First-principles data

- rutile TiO2 in P42/mnm: DFT (r2SCAN) total magnetic moment per atom 0.00 μ_B/atom
- BaSnO3 in C2/c: DFT (r2SCAN) total magnetic moment per atom 0.00 μ_B/atom
- Al₂ScB₆ in No. 191: r2SCAN+rVV10 total magnetic moment per atom 0.00 μ_B/atom
- CaFe2SiC in Cmcm: DFT (r2SCAN) total magnetic moment per atom 0.00 μ_B/atom
- Sc₂CO in No. 166: DFT (PBEsol) total magnetic moment per atom 0.00 μ_B/atom
- Sn₂MnI₆ in No. 162: r2SCAN+U+rVV10 total magnetic moment per atom 0.00 μ_B/atom
- HoCoSi2 in Cmcm: DFT (r2SCAN) (remark: 4f moments left out) total magnetic moment per atom 0.00 μ_B/atom
- tetragonal scheelite terbium tantalate: DFT (r2SCAN) (remark: 4f moments left out) total magnetic moment per atom 0.00 μ_B/atom
- chromium monosilicide in No. 198: DFT (PBEsol) total magnetic moment per atom 0.00 μ_B/atom
- cobalt sulfarsenide in No. 29: DFT (r2SCAN) total magnetic moment per atom 0.00 μ_B/atom
- MgAgF₃ in No. 62: DFT (r2SCAN) total magnetic moment per atom 0.00 μ_B/atom
- CdZn15Ti16O48 in R3: r2SCANh total magnetic moment per atom 0.00 μ_B/atom
- Ga₂Be₃Nb₃ in No. 63: DFT (r2SCAN) total magnetic moment per atom 0.00 μ_B/atom
- BaLi₂Se₂ in No. 164: DFT (r2SCAN) total magnetic moment per atom 0.00 μ_B/atom
- Sr₂GeSe₄ in No. 11: r2SCAN+rVV10 total magnetic moment per atom 0.00 μ_B/atom
- PbTm₂Te in No. 166: r2SCAN+rVV10 (remark: 4f moments left out) total magnetic moment per atom 0.00 μ_B/atom
- Mn₅As₄ in No. 36: DFT (r2SCAN) total magnetic moment per atom 0.41 μ_B/atom
- Mn6Au(P3O10)(P2O7)2 in P21/m: r2SCAN+U total magnetic moment per atom 0.00 μ_B/atom
- Sn₂PtK in No. 63: DFT (r2SCAN) total magnetic moment per atom 0.00 μ_B/atom
- CdSbP in Pna21: r2SCAN+rVV10 total magnetic moment per atom 0.00 μ_B/atom
- AsTe in No. 225: DFT (r2SCAN) total magnetic moment per atom 0.00 μ_B/atom
- GaInS₃ in No. 169: r2SCAN+rVV10 total magnetic moment per atom 0.00 μ_B/atom
- BeMgSe₂ in No. 122: hybrid DFT (HSE06) total magnetic moment per atom 0.00 μ_B/atom
- ThHOCl in No. 166: HSE06+D3 total magnetic moment per atom 0.00 μ_B/atom
- indium sulfide in No. 166: r2SCAN+rVV10 total magnetic moment per atom 0.00 μ_B/atom
- TiGaSbO₆ in No. 102: DFT (r2SCAN) total magnetic moment per atom 0.00 μ_B/atom
- TiHf₂C₂ in No. 12: r2SCAN+rVV10 total magnetic moment per atom 0.00 μ_B/atom
- Al₃₁V₆₄GeC₃₂ in No. 187: DFT (r2SCAN) total magnetic moment per atom 0.00 μ_B/atom
- SrTe2 in I4/mcm: r2SCANh total magnetic moment per atom 0.00 μ_B/atom
- Ba16Te7SO40 in P-1: r2SCANh total magnetic moment per atom 0.00 μ_B/atom
- (NH4)8(TeBr5Cl)(TeBr6)3 in P4mm: HSE06+D3 total magnetic moment per atom 0.00 μ_B/atom
- ditungsten trinitride in No. 194: r2SCAN+D4 total magnetic moment per atom 0.00 μ_B/atom